First-principles data

Compound & Symmetry & System & Method & Remark & Result & measured \\
\hline
CuCo2AlO4 & C2/m & +2% biaxial strain in the (001) plane & PBE & - & DOS near E$_F$ (about ±0.2 eV) 0.355 states/eV per atom; mean in-plane stress σ$_∥$ (positive = tensile) 6.443 GPa & - \\
ordered PdNiGe$_{0.5}$Si$_{1.5}$ & #6 & (001) in-plane biaxial strain of +2% & AM05 & - & average volume per atom 13.8 Å^3/atom & - \\
ordered Mg$_{0.5}$Hg$_{0.5}$Se$_{0.5}$Te$_{0.5}$ & #160 & uniaxially strained by -1.5% along [1-100] & GW (G0W0@PBEsol) & - & calculated energy gap 0.77 eV & - \\
Hf$_2$SnBaO$_6$ & #123 & - & GW (G0W0@PBE) & - & calculated energy gap 4.06 eV & - \\
Co$_4$MoTi & #216 & - & PET-OMat-S (machine-learned potential) & - & v$_L$ (polycrystal) 6.240 km s⁻¹; v$_t$ (polycrystal) 3.508 km s⁻¹; Θ$_D$ (elastic) 506.7 K & - \\
Ti2NiSn & Ama2 & - & PBEsol & - & total DOS at the Fermi energy 0.906 states/eV per atom & - \\
Li$_3$As & #194 & - & HSE06@PBE & - & calculated energy gap 1.20 eV & - \\
BiLi$_2$AsF$_{12}$ & #2 & - & PBE & without LO-TO splitting & highest-frequency Γ mode without LO–TO splitting 654 cm⁻¹ & - \\
ordered W$_{0.5}$Mo$_{0.5}$Te$_2$ & #31 & - & r²SCAN & - & DOS near E$_F$ (about ±0.4 eV) 0.281 states/eV per atom & - \\
VW$_2$Ge$_2$Si$_4$ & #12 & - & PET-OMAD-S (machine-learned potential) & - & formation energy per atom -0.34 eV atom⁻¹ & - \\
ordered Mg$_{0.5}$Zn$_{0.5}$O & #156 & (10-10) in-plane biaxial strain of +2% & PBE & - & average volume per atom 12.5 Å^3/atom & - \\
β-Si$_3$N$_4$ & - & - & revPBE & - & calculated energy gap 4.24 eV & Si3N4 (amorphous): band gap 5.0 eV (approximate value) \\
Al$_2$InSb$_3$ & #119 & lattice parameters set to GaAl$_2$Sb$_3$ values & PBEsol & - & calculated smallest direct gap 0.986 eV & - \\
Co$_2$Ir & #15 & (001) in-plane biaxial strain of -0.75% & PBE & - & average volume per atom 12.1 Å^3/atom & - \\
Hg$_3$K$_2$Ge$_2$Se$_8$ & #5 & lattice parameters set to K$_2$Hg$_3$Ge$_2$S$_8$ values & HSE06@PBE & - & calculated smallest direct gap 1.810 eV & - \\
WNbRbO$_6$ & #74 & - & HSE06@PBE & - & calculated smallest direct gap 4.666 eV & - \\